First-principles data

Crystal  Space group  Case  Theory  Remark  Result
GaIn7O12  #15  substitutional Sn impurity at the In site (Sn_In), Wyck. 4e, frac. coords 0 0.71 0.25, defect's lowest-energy growth limit  r2SCAN with HSE06 band edges  Its formation energy is below zero at every Fermi level, so either the crystal takes up this defect in bulk, or a competing phase that would limit it isn't listed  formation energy with the Fermi level at midgap -1.66 eV
La(CN2)F  Cmcm  La vacancy  r2SCAN with HSE06 band edges  further charges may be stable  (+1/-1) thermodynamic transition level above the valence band edge 0.56 eV; (+1/-1) thermodynamic transition level below the conduction band edge 3.40 eV; (-2/-3) thermodynamic transition level above the valence band edge 1.23 eV; (-2/-3) thermodynamic transition level below the conduction band edge 2.72 eV
BaSi4O9  #188  native Si interstitial (Si_i)  r2SCAN with HSE06 band edges  -  (+4/+2) thermodynamic transition level above the valence band edge 1.73 eV; (+4/+2) thermodynamic transition level below the conduction band edge 4.46 eV; (+2/+1) thermodynamic transition level above the valence band edge 2.95 eV; (+2/+1) thermodynamic transition level below the conduction band edge 3.23 eV; (+1/0) thermodynamic transition level above the valence band edge 4.57 eV; (+1/0) thermodynamic transition level below the conduction band edge 1.61 eV
CdCu2GeTeSe3  #8  (110) slab, terminated by a half-occupied layer of Cd over Se, from the bulk band edges  HSE  -  EA 4.69 eV
Cs3B6H12Se4Br  #186  Se vacancy (V_Se), 2b site (1/3, 2/3, 0.28)  r2SCAN with HSE06 band edges  further charges may be stable  no-phonon line energy for electron trapping by the defect in charge state +1 5.27 eV; d_FC (electron capture, initial charge state +1) 1.10 eV; average vibrational quantum for electron capture by a centre of charge +1 94 meV; classical barrier height E_b for radiationless electron capture at defect charge +1 3.96 eV; emission maximum assuming radiative electron capture by a center of charge +1 4.17 eV; PL band width W(300 K) for electron capture by the +1 state 0.78 eV
TixZr1−xS3 (x = 0.367)  #11  random substitutional alloy  HSE  -  energy of the lowest conduction band near the k-point (0.22, 0, −0.02) above the valence-band top 1.92 eV; bandgap to the lowest conduction state at the zone-edge wave vector (0.5, 0, −0.5) 2.03 eV; bandgap to the lowest conduction state at the zone-edge wave vector (0.5, 0, 0) 2.04 eV
beta-Ga2O3  -  substitutional Ca impurity at the Ga site complexed with an interstitial H atom (Ca_Ga–H_i)  PBE0  -  binding energy E_b (Ca_Ga^{×} + H_i^{•} ⇌ (Ca_Ga–H_i)^{•}, positive = bound) 0.53 eV; binding energy E_b (Ca_Ga′ + H_i^{•} ⇌ (Ca_Ga–H_i)^{×}, positive = bound) 0.81 eV
InMgSc3  #63  Sc vacancy migration, path: the easiest  r2SCAN on a learned potential's paths  -  migration barrier E_m 0.99 eV
Mg2SiO4  #164  (0001) slab, terminated by a half-occupied layer of Mg over O  r²SCAN  -  E − E_VBM of occupied surface states 0.55 eV; depth of empty surface states below the conduction band minimum 2.40 eV; directionally averaged tensile surface stress -3.7 N/m
beta-ZnP2  P21/c  Zn vacancy, site 4e at 0.08 0.25 0.39  HSE  further charges may be stable  ZPL (h⁺ capture at q = -2) 1.01 eV; lattice relaxation energy for hole capture by the -2 charge state 0.11 eV; mean phonon energy of the q → q + 1 hole-capture transition with q = -2 32 meV; Huang–Rhys factor (lower bound) for hole capture in the -2 charge state 3.3; classical barrier for nonradiative hole capture in charge state -2 1.92 eV; PL band maximum ħω_max for radiative capture of a VBM hole in charge state -2 0.91 eV
LiMg4Ru2H13  P63/mmc  (0001) surface, ending in MgH3 over Ru  r²SCAN  -  surface energy per unit area 0.47 J/m²
DyPdBi  F-43m  C on Bi's site  r2SCAN with HSE06 band edges  4f levels left out  (0/-1) thermodynamic transition level above the valence band edge 0.01 eV; (0/-1) thermodynamic transition level below the conduction band edge 0.23 eV
monoclinic Cu2SiS3  -  substitutional Al impurity at the Si site (Al_Si), in the growth environment that most promotes this defect  r2SCAN with HSE06 band edges  -  defect formation energy ΔH_D,q (q = 0, E_F = E_V) 1.01 eV; defect formation energy ΔH_D,q (q = -1, E_F = E_V) 1.19 eV
monoclinic HfO2  -  substitutional In impurity at the Hf site complexed with a substitutional S impurity at the O site (In_Hf–S_O)  HSE  a level of In_Hf–S_O may be missing; shallow levels aren't counted  most negative thermodynamically stable charge state -1 e
YbRu3B2  P6/mmm  (0001) surface, ending in YbB2 over 3 Ru  r²SCAN  -  workfunction 2.34 eV
NaH2AsO4·H2O  #11  (101) slab, terminated by a half-occupied layer of H over 2 O, from the bulk band edges  HSE  -  ionization potential 8.43 eV